Computed values

Formula	Space group	System	Method	Remark	Result	expt.
triclinic Hf4Ga2S	P-1	-	r2SCAN	-	density of states N(E) averaged over approximately EF ± 0.4 eV 0.544 states/eV per atom	-
rhombohedral Cs3Rb2AuSb2	R-3m	-	PET-OMAD-S (machine-learned potential)	-	formation energy -0.47 eV/atom	-
Pt2AgB	P21/m	-	r2SCAN	-	formation energy -0.21 eV/atom	-
tetragonal Ca5Ag4Zn	P4/mmm	-	PBEsol	-	lowest ω_opt(Γ) (< 0 if imaginary) 40.57 cm^-1	-
cubic MnHfF6	Fm-3m	neutral Hf interstitial, 32-atom supercell, elemental reference states	PBEsol	-	E_f 7.73 eV	-
tetragonal ScPd4As2	P42/mnm	P incorporated on the As sublattice, 1 out of 8	PBEsol	-	density of states N(E) averaged over approximately EF ± 0.4 eV 0.569 states/eV per atom	-
tetragonal Ba4SnP	P4/mmm	-	PBEsol	without LO-TO splitting	highest phonon wavenumber at q = 0 (without LO–TO splitting) 181 cm^-1	-
tetragonal La2MnAuN	P4/mmm	Co incorporated on the Mn sublattice, Co doping level: 25%	PBEsol+DMFT	-	highest long-lived on-site d-electron moment in the paramagnetic (PM) phase 3.443 μB; maximum short-time (τ = 0) d-shell moment 3.639 μB	-
orthorhombic InBi	Pmmn	(010) facet, film 11.3 angstroms in thickness	HISS+SOC	-	WF 4.03 eV	-
KGaSe2	C2/c	(001) surface, 10.7 Å film	PBEsol	-	electron affinity χ 2.92 eV	-
tetragonal ordered Cd0.5Zn0.5GeAs2	I-4	-	PBEsol	-	volume 23.7 Å^3/atom	-
orthorhombic MgGeN2	Pna21	B incorporated on the Ge sublattice, 1 out of 8	PBEsol	doubtful: the cell isn't fully relaxed	total magnetic moment per cell 1 μB; largest atomic spin magnetic moment 0.221 μB	-
monoclinic ordered Cs0.5K0.5O	C2/c	neutral Cs monovacancy, cell size N_atoms = 32	r2SCAN	doubtful: the cell's symmetry or starting geometry may have kept it from a lower structure	calculated largest Eg near the Fermi energy 2.376 eV; calculated HOMO-LUMO gap 0.000 eV	-
FeAlSi	I4mm	neutral Si vacancy, 27-atom cell	HSE06	-	density of states N(E) averaged over approximately EF ± 0.4 eV 0.103 states/eV per atom; electron spin polarization in an energy window around EF 63.23 %; total magnetic moment per cell 5 μB; largest atomic spin magnetic moment 1.454 μB	-
rhombohedral Fe3S8	R-3	-	PBEsol	-	density of states N(E) averaged over approximately EF ± 0.4 eV 0.469 states/eV per atom; electron spin polarization in an energy window around EF -14.61 %; largest atomic spin magnetic moment 0.417 μB	-
tetragonal PuTe2	P4/nmm	(100) facet, film 10.9 angstroms in thickness	BEEF-vdW	doubtful: it includes the strain energy of another functional's geometry	surface energy γ 0.54 J m-2	-
Cd5S4Te	I-4m2	(100) surface, 4.2 Å film	r2SCAN+rVV10	-	calculated electronic band gap 1.80 eV	CdS0.8Te0.2 (alloy): optical gap 2.0 eV (film, direct allowed transition, Tauc plot)
monoclinic ZrMo2O8	C2/m	-	r2SCAN+rVV10	-	cell parameter a 9.714 Å; lattice parameter b 6.023 Å; lattice parameter c 5.385 Å	-
orthorhombic Zn3Se2Te	Imm2	As incorporated on the Se sublattice, 1 out of 10	LDA	doubtful: it includes the strain energy of another functional's geometry	ΔE_sub 1.79 eV	-
orthorhombic TaVO5	Pnma	Ru incorporated on the Ta sublattice, 1 out of 4	PBEsol	-	ΔE_sub 7.63 eV	-
tetragonal Si6Ge5Sn	P-4m2	neutral Sn on the Ge site (site 1 of 3), 24-atom supercell, elemental reference states	MACE-MPA-0 (machine-learned potential)	-	E_f 0.46 eV	-
TaWS3Te	P1	neutral W-on-Ta antisite (6-fold site), 24-atom cell, from the pure elements	HSE06	doubtful: it includes the strain energy of another functional's geometry	E_f 0.99 eV	-
tetragonal PdNiAu6	I4/mmm	(100) facet, film 4.0 angstroms in thickness	SevenNet-l3i5 (machine-learned potential)	-	surface energy γ 1.00 J m-2	-
hexagonal Pt2SnBi	P-6m2	(11-20) facet, film 6.4 angstroms in thickness	PBEsol	-	surface energy γ 0.98 J m-2	-
trigonal RhCo	P-3m1	(10-10) facet, film 6.8 angstroms in thickness	HSE06	doubtful: the cells may be in different spin or electronic states, so their differences needn't come from the stated change	WF 4.57 eV	-
trigonal ordered Mg0.5Cd0.25Zn0.25Se	P3m1	(11-20) facet, film 8.3 angstroms in thickness	r2SCAN+D3(BJ)-ATM	doubtful: it includes the strain energy of another functional's geometry	surface energy γ 0.49 J m-2	-
hexagonal CaAlAsO	P63mc	-	r2SCAN	-	volume 18.5 Å^3/atom	-
monoclinic Ru2Si	C2/m	(001) facet, film 16.2 angstroms in thickness	r2SCAN	-	surface energy γ 2.58 J m-2	-
monoclinic La5TlSeS3	Cm	-	BLYP	-	density of states N(E) averaged over approximately EF ± 0.4 eV 0.545 states/eV per atom	-
hexagonal Cd3Y3Au2Ag	P-62m	-	rMS-RPBEl	-	formation energy -0.66 eV/atom	-
L12 TaRh3	-	(111) facet, film 17.8 angstroms in thickness	optB88-vdW	doubtful: it includes the strain energy of another functional's geometry	surface energy γ 2.66 J m-2	-
tetragonal Ti12ZnGa3	P4/mmm	In incorporated on the Ga sublattice (site 2 of 2), 1 out of 6	HSE06	-	density of states N(E) averaged over approximately EF ± 0.4 eV 0.788 states/eV per atom	-